Task: estimate the r2SCAN meta-GGA result for tetragonal MnGa$_{5}$ (space group I4/mcm).
Answer: universal anisotropy index 0.21

Task: estimate the r²SCAN+rVV10 result for monoclinic C$_{12}$H$_{8}$Cl$_{2}$FeN$_{4}$ (space group P2$_{1}$/c).
Answer: mean field temperature 44 K, Curie Weiss temperature -63 K, magnon bandwidth 4.6 meV and fastest magnon speed 2.1 km/s

Task: estimate the r2SCAN meta-GGA result for the 193Ir Mössbauer resonance in tetragonal Nb$_{2}$RhIr (space group P4/mmm).
Answer: quadrupole splitting (Ir) 0.94 mm/s, field gradient Vzz (Ir) 6.08 ×10²¹ V/m² and field gradient's asymmetry (Ir) 0.00

Q: What does HSE06 with spin–orbit coupling give for HfNI (space group R-3m)?
A: The undoped conductivity over relaxation time (600 K) is 2.5e-05 ×10¹⁸ per Ω m s.

Q: What does r²SCAN with spin–orbit coupling give for tetragonal VWFe$_{2}$ (space group P4/mmm)?
A: The orbital moments (spins along c, V) is -0.012 μB, the orbital moments (spins along c, W) is 0.074 μB, the orbital moments (spins along a, V) is -0.045 μB and the orbital moments (spins along a, W) is 0.084 μB.

Task: estimate the r2SCAN meta-GGA result for monoclinic Ba$_{8}$Pt$_{2}$Ag$_{3}$ (space group C2/m).
Answer: field gradient Vzz (Pt) 4.77 ×10²¹ V/m² and field gradient's asymmetry (Pt) 0.89

Q: What does r²SCAN+rVV10 give for tetragonal Mg$_{2}$HgCdSe$_{4}$ (space group I$\bar{4}$2m)?
A: The quadrupole coupling size (Hg) is 17.5 MHz and the highest NQR line (Hg) is 8.75 MHz.

Q: What does r²SCAN+rVV10 give for triclinic BaAu$_{2}$Te$_{2}$S$_{6}$ (space group P$\bar{1}$)?
A: The field gradient Vzz (Au) is -51.0 ×10²¹ V/m² and the field gradient's asymmetry (Au) is 0.16.

Q: What does r²SCAN with spin–orbit coupling give for tetragonal Ti$_{4}$NbFe$_{5}$ (space group P4/mmm)?
A: The magnetic anisotropy constant is 0.064 MJ/m³ and the magnetic anisotropy energy is 0.026 meV per magnetic atom.

Task: estimate the r2SCAN meta-GGA result for hexagonal Y$_{3}$Ir$_{2}$In$_{3}$ (space group P$\bar{6}$2m).
Answer: field gradient Vzz (Ir) 29.0 ×10²¹ V/m², field gradient's asymmetry (Ir) 0.00, quadrupole coupling size (Ir) 572 MHz and highest NQR line (Ir) 286 MHz

Q: What does r²SCAN with spin–orbit coupling give for orthorhombic NiCoTe$_{2}$ (space group Ibam)?
A: The magnetic anisotropy constant is 0.80 MJ/m³ and the magnetic anisotropy energy is 0.43 meV per magnetic atom.

Task: estimate the r²SCAN with HSE06 band edges result for $\mathrm{O_{i}}$ in beta-hafnium molybdate.
Answer: classical barrier to nonradiative capture (electron capture at charge +2) 0.27 eV

Q: What does r²SCAN with spin–orbit coupling give for tetragonal LaMnSb$_{2}$ (space group P4/nmm)?
A: The magnetic anisotropy constant is 0.28 MJ/m³ and the magnetic anisotropy energy is 0.19 meV per magnetic atom.

Q: What does r2SCAN meta-GGA give for Sc4AuAsSe2 (space group P2/m)?
A: The field gradient Vzz (Au) is -17.4 ×10²¹ V/m², the field gradient's asymmetry (Au) is 0.85, the quadrupole coupling size (Au) is 230 MHz and the highest NQR line (Au) is 128 MHz.

Q: What does r²SCAN with HSE06 band edges give for La on Ba's site in BaSnF6 (space group R-3) (in the growth that favours it most)?
A: The formation energy with Fermi level at valence band top (charge +1) is -4.53 eV and the formation energy with Fermi level at valence band top (charge -1) is 8.31 eV.

Q: What does r2SCAN meta-GGA give for triclinic CrAs$_{2}$F (space group P$\bar{1}$)?
A: The volume is 18.4 Å³/atom.

Q: What does r2SCAN meta-GGA give for the 197Au Mössbauer resonance in monoclinic Sc$_{8}$AuGa$_{2}$ (space group C2/m)?
A: The quadrupole splitting (Au) is -0.55 mm/s, the field gradient Vzz (Au) is -5.02 ×10²¹ V/m² and the field gradient's asymmetry (Au) is 0.39.

Q: What does r²SCAN+rVV10 give for CaBiF6 (space group C2/m)?
A: The formation energy is -2.90 eV/atom.

Q: What does r2SCAN meta-GGA give for rhombohedral BaAgB$_{9}$O$_{15}$ (space group R3c) (T/K = 300)?
A: The lattice thermal conductivity (c) is 3.7 W/(m K).

Q: What does r²SCAN+rVV10 with HSE06 band edges give for $\mathrm{F_{O}}$ in monoclinic C$_{18}$H$_{32}$CdN$_{6}$O$_{8}$ (space group C2) (4c position, (x, y, z) = (0.07, 0.29, 0.31), μ$_{i}$ fixed by equilibrium with the crystal's decomposition products)?
A: The formation energy with Fermi level at valence band top (charge +1) is -0.77 eV.

Q: What does r²SCAN with spin–orbit coupling give for monoclinic Ba$_{2}$ZrTaS$_{6}$ (space group P2$_{1}$/c) (remark: The undoped crystal's own electrons and holes change the coefficient by 10 μV/K or more up to 10²¹ per cm³ at 300 K, up to 10²¹ at 600 K and up to 10²¹ at 900 K, and the second set's often at heavier doping and lower temperature too. Those values, of which some even have their sign reversed, hang on the overlap, and on giving electrons and holes the same relaxation time. r2SCAN can close a real gap. HSE06 gives these bands no gap)?
A: The undoped Seebeck coefficient (best conducting, 300 K) is -9 μV/K and the undoped Seebeck coefficient (second, 600 K) is -19 μV/K.

Task: estimate the r²SCAN+rVV10 shifted to the HSE06 gap result for Na4HgBi2 (space group R-3m).
Answer: direct absorption at 589 nm 24 per μm

Task: estimate the r²SCAN with spin–orbit coupling result for n-type conduction in rhombohedral Bi$_{2}$Sb$_{2}$Te$_{3}$Se$_{3}$ (space group R3m) (remark: The undoped crystal's own electrons and holes change the coefficient by 10 μV/K or more up to 10¹⁹ per cm³ at 300 K, up to 10¹⁹ at 600 K and up to 10²⁰ at 900 K, and the second set's often at heavier doping and lower temperature too. Those values, of which some even have their sign reversed, hang on the gap, and on giving electrons and holes the same relaxation time. r2SCAN usually makes a gap too narrow. HSE06 gives these bands a gap of 0.06 eV).
Answer: highest power factor over relaxation time (with a coefficient of at least 100 microvolt per K, 300 K) 2.5 ×10¹⁰ W/(m K² s), highest power factor over relaxation time (with a coefficient of at least 100 microvolt per K, 600 K) 3.3 ×10¹⁰ W/(m K² s) and highest power factor over relaxation time (with a coefficient of at least 100 microvolt per K, 900 K) 15 ×10¹⁰ W/(m K² s)

Task: estimate the r²SCAN+U result for a disordered solid solution of Ni$_{x}$Mg$_{1-x}$TiO$_{3}$ (x = 0.25) (space group R$\bar{3}$).
Answer: mixing energy -1.0 meV/atom, interaction parameter -0.026 eV per shared site and net spin moment 0.00 μB/atom

Q: What does r2SCAN meta-GGA give for tetragonal Y$_{4}$Mg$_{3}$Au (space group P4/mmm)?
A: The field gradient Vzz (Au) is -13.2 ×10²¹ V/m², the field gradient's asymmetry (Au) is 0.00, the quadrupole coupling size (Au) is 175 MHz and the highest NQR line (Au) is 87.6 MHz.

Q: What does r2SCAN meta-GGA give for triclinic Ba$_{2}$B$_{10}$O$_{17}$ (space group P$\bar{1}$)?
A: The electron polaron mass is 1.4 m_e.

Q: What does r²SCAN+rVV10 give for tetragonal AgHg$_{2}$BSe$_{4}$ (space group I$\bar{4}$)?
A: The field gradient Vzz (B) is -0.03 ×10²¹ V/m², the quadrupole coupling size (B) is 0.029 MHz and the highest NQR line (B) is 0.015 MHz.

Task: estimate the r2SCAN meta-GGA result for cubic MoCr (space group Pm$\bar{3}$m).
Answer: Curie temperature 502 K, mean field temperature 539 K, Curie Weiss temperature 539 K and magnon bandwidth 475 meV

Q: What does r²SCAN with spin–orbit coupling give for trigonal Bi$_{4}$SnTe$_{7}$ (space group P$\bar{3}$m1) (remark: The undoped crystal's own electrons and holes change the coefficient by 10 μV/K or more up to 10¹⁹ per cm³ at 300 K, up to 10²⁰ at 600 K and up to 10²⁰ at 900 K, and the second set's often at heavier doping and lower temperature too. Those values, of which some even have their sign reversed, hang on the gap, and on giving electrons and holes the same relaxation time. r2SCAN usually makes a gap too narrow. HSE06 gives these bands a gap of 0.06 eV)?
A: The undoped Seebeck coefficient (a, 600 K) is -16 μV/K, the undoped Seebeck coefficient (a, 900 K) is -44 μV/K, the undoped Seebeck coefficient (c, 300 K) is 292 μV/K, the undoped Seebeck coefficient (c, 600 K) is 224 μV/K and the undoped Seebeck coefficient (c, 900 K) is 145 μV/K.

Q: What does r²SCAN with spin–orbit coupling give for Fe2Ir9Zn (space group P4/mmm)?
A: The orbital moments (spins along a, Fe) is 0.069 μB and the orbital moments (spins along c, Fe) is 0.077 μB.

Q: What does r²SCAN with spin–orbit coupling give for tetragonal YCo$_{2}$RhB (space group P4/mmm)?
A: The magnetic anisotropy constant is -0.86 MJ/m³ and the magnetic anisotropy energy is -0.18 meV per magnetic atom.

Q: What does r²SCAN+rVV10 shifted to the HSE06 gap give for triclinic C$_{13}$H$_{8}$Br$_{3}$NO (space group P$\bar{1}$)?
A: The Abbe number is 6.1.